Crystal, Case, Theory, Remark, Result
solid Cu(C8H14NO)2 (C8H14NO has SMILES CC([O-])=CC(C)=NC(C)C), "molecular crystal in the C2/c structure, primitive cell of 2 formula units", rev-vdW-DF2, -, mass density 1.319 g/cm^3; length of the crystallographic unique axis 9.805 Å; lowest optical phonon frequency ω_opt(Γ) 30 cm^-1
t-phase (P42/nmc) Hf₀.₅Zr₀.₅O₂ with Y and Gd dopants on 6.25% and 6.25% of the cation sites and compensating vacancies on 3.12% of the O sublattice, "fully relaxed, single Hf₁₄Zr₁₄Y₂Gd₂O₆₂ SQS", r2SCAN+rVV10, "the tetragonal cell is distorted, and is tetragonal only on average; nearer to cubic than to tetragonal", ρ 8.098 g/cm^3; effective polar optical phonon frequency 257 cm^-1